DFT results

r²SCAN+rVV10 run on Y,Sc-codoped polar orthorhombic (Pca2_1) Hf0.5Zr0.5O2 with Y on 3.12% and Sc on 3.12% of the cation sites and compensating vacancies on 1.56% of the O sites, 0 GPa, Hf15Zr15YScO63 quasirandom supercell, single configuration, single domain, 1-axis on the long axis, 3-axis on the polarization vector as defined from cubic fluorite (remark: not checked against measurements) finished: elastic stiffness coefficient c11 (Voigt notation) = 378 GPa, elastic stiffness coefficient c22 (Voigt notation) = 390 GPa, elastic stiffness coefficient c33 (Voigt notation) = 387 GPa, elastic stiffness coefficient c23 (Voigt notation) = 130 GPa, elastic stiffness coefficient c13 (Voigt notation) = 117 GPa, elastic stiffness coefficient c12 (Voigt notation) = 151 GPa
PBEsol run on clean Si(001)-2×1, band of the antisymmetric deformation of SiH3 bonded to Ge (2 modes per cell) at the reacting site after the step SiH4(g) → SiH3* + H* (at neighbouring atoms of two dimers in one row (bare Ge and bare Ge)), 2.4 nm² cell (remark: the product may have lower forms) finished: intensity-weighted band center in the harmonic approximation = 888 cm-1
HSE06 on r²SCAN+rVV10 geometries run on polar orthorhombic (Pca21) HfO2, (001) epitaxial film, +2% biaxial strain, polarization reversal of 32 formula units along the lowest path found without constraints finished: calculated bandgap (at the transition state) = 6.2 eV
r2SCAN run on 180° wall with an (010) wall plane in the polar o-phase (Pca2_1) of Hf0.5Zr0.5O2, with the tetragonal pattern kept and the polar layers shifted by half a cell, cations ordered in planes that alternate along c, at -2% biaxial strain across the polar axis (remark: not checked against measurements) finished: domain-wall energy = 366.4 mJ/m², areal energy barrier for the whole domain wall to move by one step, oxygen not leaving its cation tetrahedron = 85.9 mJ/m², ΔP across the domain wall with O confined to its cation tetrahedron = 117.6 μC cm⁻²
RPBE//rev-vdW-DF2 run on *SiBr2CH3 → *SiBrCH3 + *Br on t-MoSi2(112) (tetragonal phase, Si-terminated) (remark: not checked against measurements) finished: ΔEr (each adsorbed species calculated separately) = -0.20 eV
HSE06 run on β-brass (CuZn) in Pm-3m (remark: not checked against measurements) finished: Fermi surface area (both spin channels included) = 42.9 Å⁻², Fermi velocity averaged over the Fermi surface = 16.6 ×10⁵ m/s, electronic density of states at the Fermi energy, N(EF) = 0.202 states/(eV atom)
r²SCAN+rVV10 on rescaled rev-vdW-DF2 geometries run on O adsorbed on Rh(110), 1.6 oxygen atoms per square nanometre, energetically most favourable site (remark: the same calculation in rev-vdW-DF2 missed its lab check on pure metals) finished: O adsorption energy E_ads referenced to gas-phase H2O minus H2 (negative values are exothermic) = 0.14 eV
ωB97M-V//PBE0-D3(BJ) run on gaseous RuCpEt(CO)2 finished: ground-state multiplicity = 1